InGa₃N₄ in Cm was studied in r2SCAN, where its wavenumber shift per unit pressure of the highest-lying mode equals 4.6 cm-1/GPa, its −d ln ω_max/d ln V equals 1.19, its lowest mode Grüneisen parameter γi, excluding modes below 50 cm-1 equals -0.9 and its bulk modulus of elasticity equals 178 GPa. Within r2SCAN, Ca₂Ti₇O₁₆ in R3̄ is found to have a wavenumber shift per unit pressure of the highest-lying mode of 5.0 cm-1/GPa, a −d ln ω_max/d ln V of 1.28, a lowest mode Grüneisen parameter γi, excluding modes below 50 cm-1 of 0.75 and a bulk modulus of elasticity of 209 GPa. Within r2SCAN+rVV10, NaClO4·2H2O in P-1 is found to have a wavenumber shift per unit pressure of the highest-lying mode of 8.7 cm-1/GPa, a −d ln ω_max/d ln V of 0.04 and a bulk modulus of elasticity of 18 GPa. SrPdF₄ in I4/mcm was studied in r2SCAN, where its wavenumber shift per unit pressure of the highest-lying mode equals 6.3 cm-1/GPa, its −d ln ω_max/d ln V equals 0.90, its lowest mode Grüneisen parameter γi, excluding modes below 50 cm-1 equals -1.3 and its bulk modulus of elasticity equals 73 GPa.